rutile TiO₂ with 2 Al_Ti and 1 V_O per 8-f.u. cell, most stable configuration found, (100)-oriented film, 0% in-plane biaxial strain, Cm symmetry by HSE06 on r2SCAN+rVV10 geometries (remark: not checked against measurements) → theoretical VBM–CBM gap 3.8 eV
polar orthorhombic (Pca21) HfO2 with Al on 6.25% of the cation sites and compensating vacancies on 1.56% of the O sites, clamped to the polar phase's (001) plane at +3% biaxial strain, in its own lowest orientation, one quasi-random Hf30Al2O63 cell by HSE06 on r2SCAN+rVV10 geometries (remark: not checked against measurements) → theoretical VBM–CBM gap (counting any defect levels) 5.3 eV
8-formula-unit CaTiO₃ perovskite supercell with 4 Sn substituted for Ti, single stress-free SQS cell, P1 by DD-PBE0 on r2SCAN+rVV10 geometries (remark: not checked against measurements) → theoretical VBM–CBM gap 5.0 eV
strontium-doped HfO₂ in the polar Pca2_1 phase, Sr on 3.12% of cation sites with compensating V_O on 1.56% of O sites, ε_xx = ε_yy = 0% referred to the polar phase's (111) plane, this phase's own lowest-energy orientation, one SQS realization, Hf₃₁SrO₆₃ by HSE06 on r2SCAN+rVV10 geometries (remark: not checked against measurements) → theoretical VBM–CBM gap (counting any defect levels) 5.3 eV
Ca₄Sn₃O₁₀ [P2₁/c] by HSE06 on r2SCAN+rVV10 geometries (remark: the Ruddlesden-Popper cell can't hold tilts that may lower it) → theoretical VBM–CBM gap 4.4 eV
anatase TiO₂:Sc (2 Sc replacing Ti, 1 O vacancy, 8-formula-unit cell), stress-free P1 structure, lowest-energy arrangement identified by DD-PBE0 on r2SCAN+rVV10 geometries (remark: not checked against measurements; the anatase cell is probably only metastable; the anatase cell is partly reconstructed) → theoretical VBM–CBM gap 4.6 eV
Mg and Hf co-doped wurtzite GaN (8.33% and 8.33% of cation sites, respectively), (0001) film, ε_xx = ε_yy = -2%, single SQS cell (Ga₄₀Mg₄Hf₄N₄₈) by PBEsol (remark: the same calculation in HSE06 missed its lab check) → theoretical VBM–CBM gap (counting any defect levels) 1.8 eV
GaN (wurtzite), Dy content 33.3% of cation sites, σ = 0, Ga₃₂Dy₁₆N₄₈ SQS (one configuration), homogeneous P reversal, wurtzite → h-BN-like → inverted wurtzite by HSE06 on r2SCAN+rVV10 geometries (remark: 4f levels left out) → theoretical VBM–CBM gap (at the transition state) 2.2 eV
Ca-doped monoclinic Hf₀.₅Zr₀.₅O₂ (P21/c) with Ca on 3.12% of cation sites and charge-compensating vacancies on 1.56% of O sites, ε_xx = ε_yy = +2% referred to the polar phase's (111) plane, this phase's own lowest-energy orientation, one SQS realization, Zr₁₆Hf₁₅CaO₆₃ by HSE06 on r2SCAN+rVV10 geometries (remark: not checked against measurements) → theoretical VBM–CBM gap (counting any defect levels) 5.1 eV
In-doped monoclinic Hf₀.₅Zr₀.₅O₂ (P21/c) with In on 12.5% of cation sites and charge-compensating vacancies on 3.12% of O sites, zero external stress, random alloy modelled by one Hf₁₄Zr₁₄In₄O₆₂ SQS by HSE06 on r2SCAN+rVV10 geometries (remark: not checked against measurements) → theoretical VBM–CBM gap (counting any defect levels) 5.1 eV
Al₀.₈₃Sc₀.₁₇N (wurtzite), Gd content 12.5% of cation sites, zero external stress, random alloy modelled by one Al₃₄Sc₈Gd₆N₄₈ SQS by LDA (remark: the same calculation in HSE06 missed its lab check; 4f levels left out) → theoretical VBM–CBM gap (counting any defect levels) 3.1 eV
Ce-substituted Pca2₁ ZrO₂, 6.25% of cation sites, (001) thin film, -2% epitaxial strain, one Zr₃₀Ce₂O₆₄ SQS supercell, lowest unconstrained path found for ferroelectric switching of 32 f.u. by HSE06 on r2SCAN+rVV10 geometries → theoretical VBM–CBM gap (at the transition state) 4.1 eV
Pca2_1 ZrO₂:(Y,Ti) with 6.25% Y and 3.12% Ti on the cation sublattice and 1.56% charge-compensating V_O on the O sublattice, σ = 0, one Zr₂₉Y₂TiO₆₃ SQS supercell, coherent polarization reversal with polar/spacer layer exchange by HSE06 on r2SCAN+rVV10 geometries → theoretical VBM–CBM gap (at the transition state) 4.5 eV
anatase TiO₂:Lu (2 Lu replacing Ti, 1 O vacancy, 12-formula-unit cell), stress-free P1 structure, lowest-energy arrangement identified by DD-PBE0 on r2SCAN+rVV10 geometries (remark: not checked against measurements; 4f levels left out) → theoretical VBM–CBM gap 4.4 eV
anatase TiO2 with 4 interstitial H and 1 Ti vacancy in 8 formula units, lowest arrangement found, stress-free, space group P1 by PBEsol (remark: not checked against measurements) → theoretical VBM–CBM gap 2.2 eV
tetragonal (P42/nmc) Hf0.5Zr0.5O2 with Ge on 6.25% of the cation sites, stress-free, one quasi-random Hf15Zr15Ge2O64 cell by HSE06 (remark: not checked against measurements; the tetragonal cell is distorted, and is tetragonal only on average) → theoretical VBM–CBM gap (counting any defect levels) 5.9 eV
anatase TiO₂ co-doped with 1 Sr substituting for Ti and 2 interstitial H per 8 formula units, stress-free P2 structure, lowest-energy arrangement identified by LDA (remark: not checked against measurements) → theoretical VBM–CBM gap 2.1 eV
tetragonal (P42/nmc) HfO2 with Zn on 9.38% of the cation sites and compensating vacancies on 4.69% of the O sites, stress-free, one quasi-random Hf29Zn3O61 cell by HSE06 (remark: not checked against measurements; the tetragonal cell is distorted, and is tetragonal only on average) → theoretical VBM–CBM gap (counting any defect levels) 5.7 eV
Pca2_1 ZrO₂:(La,Ge) with 12.5% La and 6.25% Ge on the cation sublattice and 3.12% charge-compensating V_O on the O sublattice, stress-free, single Zr₂₆La₄Ge₂O₆₂ special quasirandom structure, collective polarization reversal through the Pbcm intermediate with oxygen crossing the cation planes by HSE06 on r2SCAN+rVV10 geometries (remark: the polar phase is strongly distorted; a more distorted form of the stress-free polar phase is lower; includes an atom's hop to another site) → theoretical VBM–CBM gap (at the transition state) 4.7 eV
Ti-substituted Pca2₁ ZrO₂, 18.8% of cation sites, zero external stress, random alloy modelled by one Zr₂₆Ti₆O₆₄ SQS by HSE06 on r2SCAN+rVV10 geometries (remark: not checked against measurements) → theoretical VBM–CBM gap (counting any defect levels) 4.4 eV
Si-substituted Pca2₁ Hf₀.₅Zr₀.₅O₂, 3.12% of cation sites, cell relaxed to zero stress, single Zr₁₆Hf₁₅SiO₆₄ SQS, all units switched together via the tetragonal structure by HSE06 on r2SCAN+rVV10 geometries → theoretical VBM–CBM gap (at the transition state) 5.8 eV
Pca2_1 Hf₀.₅Zr₀.₅O₂:(Y,Ti) with 12.5% Y and 6.25% Ti on the cation sublattice and 3.12% charge-compensating V_O on the O sublattice, zero external stress, random alloy modelled by one Hf₁₃Zr₁₃Y₄Ti₂O₆₂ SQS by HSE06 (remark: not checked against measurements; the polar phase is strongly distorted) → theoretical VBM–CBM gap (counting any defect levels) 4.7 eV
Ba-doped monoclinic HfO₂ (P21/c) with Ba on 3.12% of cation sites and charge-compensating vacancies on 1.56% of O sites, ε_xx = ε_yy = -1% referred to the polar phase's (001) plane, this phase's own lowest-energy orientation, one SQS realization, Hf₃₁BaO₆₃ by r2SCAN (remark: not checked against measurements) → theoretical VBM–CBM gap (counting any defect levels) 4.6 eV
polar orthorhombic (Pca21) HfO2 with Sn on 6.25% of the cation sites, (111) film at -2% biaxial strain, one quasi-random Hf30Sn2O64 cell by HSE06 on r2SCAN+rVV10 geometries (remark: not checked against measurements) → theoretical VBM–CBM gap (counting any defect levels) 5.7 eV
Ti-substituted Pca2₁ HfO₂, 6.25% of cation sites, (111) thin film, -1% epitaxial strain, one Hf₃₀Ti₂O₆₄ SQS supercell, lowest unconstrained path found for ferroelectric switching of 32 f.u. by HSE06 on r2SCAN+rVV10 geometries → theoretical VBM–CBM gap (at the transition state) 4.7 eV
LaScO₃ perovskite, P21/m film in (001) orientation, strained -3% along both in-plane directions by PBEsol (remark: not checked against measurements) → theoretical VBM–CBM gap 3.9 eV
polar orthorhombic (Pca21) HfO2 with Gd on 6.25% of the cation sites and compensating vacancies on 1.56% of the O sites, (001) film at -3% biaxial strain, one quasi-random Hf30Gd2O63 cell by LDA (remark: not checked against measurements; 4f levels left out) → theoretical VBM–CBM gap (counting any defect levels) 3.3 eV
charge-compensated V-doped monoclinic ZrO₂ (P21/c) with V on 12.5% of the metal sites and metal vacancies on 3.12% of the metal sites, zero external stress, random alloy modelled by one Zr₂₇V₄O₆₄ SQS by HSE06 on r2SCAN+rVV10 geometries (remark: not checked against measurements) → theoretical VBM–CBM gap (counting any defect levels) 3.6 eV
cation-anion co-doped bulk AlN in the graphite-like hexagonal phase (sheets held planar, Mg replacing 8.33% of cations and O replacing 8.33% of anions), zero external stress, random alloy modelled by one Al₄₄Mg₄N₄₄O₄ SQS by r2SCAN+rVV10 (remark: the same calculation in HSE06 missed its lab check) → theoretical VBM–CBM gap (counting any defect levels) 3.8 eV
antipolar orthorhombic Pbca ZrO₂ with cation fractions of 12.5% scandium and 12.5% tantalum, zero external stress, random alloy modelled by one Zr₂₄Sc₄Ta₄O₆₄ SQS by HSE06 on r2SCAN+rVV10 geometries (remark: not checked against measurements) → theoretical VBM–CBM gap (counting any defect levels) 5.1 eV
rutile TiO₂ supercell (8 formula units) with 1 Si substituting for Ti, C2/m film in (001) orientation, strained -2% along both in-plane directions by r2SCAN+rVV10 (remark: not checked against measurements) → theoretical VBM–CBM gap 2.2 eV
a (111) superlattice of perovskite SrTiO3 and CaTiO3, 3 and 1 cation planes in turn, stress-free, space group P1 by HSE06 on r2SCAN+rVV10 geometries (remark: not checked against measurements) → theoretical VBM–CBM gap 3.8 eV